First-principles data

compound; system; theory; remark; IR intensity per cell with the field normal to the surface [km/mol]
amorphous SiO2 with 4.1 OH/nm²; band of the Hf-Cl stretch of Cl bonded to Hf (one mode per cell) at the reacting site before the step (O)2HfCl2* + H2O → (O)2HfCl(OH)* + HCl (earlier: HfCl4 binds at O-H and loses Cl as HCl, then the grafted group loses Cl as HCl to another O-H), 1.5 nm² cell; DFT-PBEsol; "not checked against measurements; one small patch, and a learned potential made the glass; less sure, as it couples to atoms that were held"; 43